First-principles data

A Ga atom (bonded to 4 O; 3.34 Å from the defect) at an O vacancy holding one H (charge +1; as H on metal; the missing O was bonded to 1 In, 1 Ga and 2 Zn; nearest metals Ga at 1.9 Å, Zn at 2.3 Å, Zn at 2.4 Å, In at 2.5 Å and Zn at 3.2 Å) in amorphous InGaZnO4 was studied in r²SCAN (remark: not checked against measurements; a learned potential made the glass; without the cell's charged background, about 0.2 eV higher per unit of positive charge; with the core hole its sign may differ), where its initial-state Ga 1s binding-energy shift (relative to its element's mean in the defect-free film) equals 0.04 eV and its initial-state Ga 1s binding-energy shift (relative to the same atom without the defect) equals 0.03 eV.